Calculated properties

compound; symmetry; case; theory; result
TlHfS₂F; P2₁/m; (010) slab, 5.5 Å thick layer; HSE12; computed band gap 2.26 eV
MnNiSn; F4̄3m; -; PBEsol+SOC; net moment 1.12 μB per atom
InAl₂B₂As₅; R3m; (112̄0) slab, 5.7 Å thick layer; PET-OMAD-S+D3(BJ) (machine-learned potential); surface energy 0.70 J/m²
hcp Sn; P6₃/mmc; -; hybrid DFT (HSE06); "density of states within about 0.2 eV of the Fermi level 0.464 states/eV per atom; mean Fermi velocity 13.70 10⁵ m/s"